First-principles data

Formula & System & Functional & Remark & Shortest nonbonded distance from adsorbate N to surface Zn [Å] & Largest change in N-N bond length on adsorption [Å] \\
\hline
N$_2$/hydroxylated wz-ZnO(0001) with a bridging OH coverage of 5.6 nm⁻² & coverage 0.92 × 10¹⁴ cm⁻², molecular state & r2SCAN+rVV10 & the slab has an unscreened polarization field & 3.33 & 0.002 \\